formula	system	method	remark	result
γ-polytype InSe (R3m) where Si occupies 3.12% of the In sites, dopant density 5.3 × 10²⁰ cm⁻³	bulk layered, fixed cell of the undoped crystal (r2SCAN+rVV10), periodic neutral dopants, upper-half site (along z) with 3 Se and 1 In nearest neighbors, 3m site, SOC excluded	r2SCAN on r2SCAN+rVV10 geometries	the same calculation in HSE06 missed its lab check; another form is close in energy, and other methods may prefer it	ΔE_BM (pristine host, rigid-band model, equal electron density) 0.881 eV; m*_e,opt of the undoped host in the RBA at matched carrier density 0.345 m_0; unscreened ħω_p (undoped host, rigid bands, same electron concentration) 1.46 eV
bulk ZnTe (F-43m) in which Cl substitutes for 6.25% of the Te (N_Cl = 1.1×10²¹ cm⁻³)	neutral dopants in a periodic supercell, lattice constants fixed at the undoped r2SCAN+rVV10 values, without SOC	HSE06 on r2SCAN geometries	this method missed its lab check; the sampled k-points may miss some valleys	increase in the optical gap ΔE_g,opt (undoped host, equal electron density in jellium) 0.785 eV; conductivity effective mass of the undoped host with an equal electron concentration in jellium 0.275 m_0; unscreened ω_p of the jellium-compensated pristine host at equal electron concentration 2.36 eV
P-doped InGaZnO4 (R3m, 11.1% of Ga sites substituted, 1.4×10²¹ cm⁻³)	crystal with separate Ga and Zn layers, neutral dopants in a periodic supercell, undoped r2SCAN lattice parameters, C_s site symmetry, without SOC	HSE06 on r2SCAN geometries	this method missed its lab check; another form is close in energy, and other methods may prefer it	ΔE_BM (pristine host, rigid-band model, equal electron density) 1.902 eV; m*_e,opt of the undoped host in the RBA at matched carrier density 0.619 m_0; unscreened ħω_p (undoped host, rigid bands, same electron concentration) 2.46 eV
heavily doped β-Ga2O3 (C2/m) in which Ta occupies 2.5% of the Ga positions (N_Ta = 9.5×10²⁰ cm⁻³)	periodic supercell, dopant charge state q = 0, site next to 6 O, undoped r2SCAN cell parameters, site point group m, SOC not included	LAK on r2SCAN geometries	the same calculation in HSE06 missed its lab check	ΔE_BM (pristine host, rigid-band model, equal electron density) 1.027 eV; m*_e,opt of the undoped host in the RBA at matched carrier density 0.427 m_0; unscreened ħω_p (undoped host, rigid bands, same electron concentration) 1.75 eV
P-4m2 GaAlAs2 with 3.4×10²⁰ Cd atoms/cm³ occupying 3.12% of the Al positions	ordered alloy, periodically repeated neutral dopants, lattice constants fixed at the undoped r2SCAN values, no SOC	LAK on r2SCAN geometries	the same calculation in HSE06 missed its lab check	BM shift (undoped host, RBA, same hole density p) 0.153 eV; rigid-band m*_opt of the dopant-free host at matched hole concentration 0.483 m_0; unscreened ħω_p (undoped host, rigid bands, same hole concentration) 0.988 eV
bulk ZnSe (F-43m) in which Li substitutes for 6.25% of the Zn (N_Li = 1.4×10²¹ cm⁻³)	periodic charge-neutral doping, pristine r2SCAN lattice constants, SOC not included	TASK on r2SCAN geometries	the same calculation in HSE06 missed its lab check	optical band gap widening 0.556 eV; optical effective mass of the valence-band holes 0.770 m_0; ħω_p 1.57 eV
ZnO (space group P63mc) with 1.39% Mo occupancy of the Zn sites (5.9×10²⁰ Mo atoms per cm³)	ordered neutral dopants, r2SCAN lattice parameters of the pristine host, site symmetry 3m, spin-orbit coupling neglected	TASK on r2SCAN geometries	the same calculation in HSE06 missed its lab check	ΔE_BM (pristine host, rigid-band model, equal electron density) 1.281 eV; m*_e,opt of the undoped host in the RBA at matched carrier density 0.460 m_0; unscreened ħω_p (undoped host, rigid bands, same electron concentration) 1.88 eV
InSb (F-43m) with Ge replacing 3.12% of the Sb atoms (4.5×10²⁰ cm⁻³)	neutral dopants in a periodic supercell, lattice constants fixed at the undoped r2SCAN+rVV10 values, without SOC	r2SCAN meta-GGA	the same calculation in HSE06 missed its lab check	BM shift (undoped host, RBA, same hole density p) 0.404 eV; rigid-band m*_opt of the dopant-free host at matched hole concentration 0.375 m_0; unscreened ħω_p (undoped host, rigid bands, same hole concentration) 1.29 eV
cubic In2O3 (space group Ia-3) in which Re replaces 3.12% of the In atoms (9.5×10²⁰ cm⁻³)	r2SCAN cell dimensions of the dopant-free crystal, periodic neutral dopants on 6-coordinate sites with O ligands, local point group -3, spin-orbit effects excluded	HSE06 on r2SCAN geometries	this method missed its lab check	ΔE_BM (pristine host, rigid-band model, equal electron density) 1.213 eV; m*_e,opt of the undoped host in the RBA at matched carrier density 0.375 m_0; unscreened ħω_p (undoped host, rigid bands, same electron concentration) 1.87 eV
InSb (F-43m) with Zn on 3.12% of the In sites (4.5×10²⁰ cm⁻³)	periodic array of neutral dopants, at the undoped r2SCAN+rVV10 lattice, no spin-orbit coupling	TASK on r2SCAN geometries	the same calculation in HSE06 missed its lab check	optical band gap widening 0.407 eV; optical effective mass of the valence-band holes 0.366 m_0; ħω_p 1.30 eV
bulk ZnTe (F-43m) in which Na substitutes for 6.25% of the Zn (N_Na = 1.1×10²¹ cm⁻³)	neutral dopants in a periodic supercell, lattice constants fixed at the undoped r2SCAN+rVV10 values, without SOC	LAK on r2SCAN geometries	the same calculation in HSE06 missed its lab check	BM shift (undoped host, RBA, same hole density p) 0.454 eV; rigid-band m*_opt of the dopant-free host at matched hole concentration 0.548 m_0; unscreened ħω_p (undoped host, rigid bands, same hole concentration) 1.67 eV